Zr8Ga4CN3 (P-3m1) by r2SCAN → cell volume per atom 16.3 A^3/atom
HfZr$_{2}$Fe$_{2}$Pd$_{2}$As$_{4}$ (Pm) by r2SCAN → C$_{44}$ 60.9 GPa, C$_{55}$ 54.5 GPa, C$_{66}$ 81.8 GPa, C$_{15}$ -1.5 GPa, C$_{25}$ -4.2 GPa, C$_{35}$ -10.2 GPa